DFT results

Q: What does vdW-DF2 give for lutetium pyrogermanate [No. 12]?
A: The directionally averaged hole effective mass (harmonic mean) is 2.977 m_0.

Q: What does HSE06 hybrid DFT give for a neutral Al-site vacancy (next to 9 Al and 3 Cu) in Al<sub>2</sub>CuTi [No. 1] (36-site supercell, all Δμ = 0 relative to the elemental phases) (remark: doubtful: it includes the strain energy of another functional's geometry)?
A: The defect formation enthalpy ΔH<sub>f</sub> is 1.4 eV.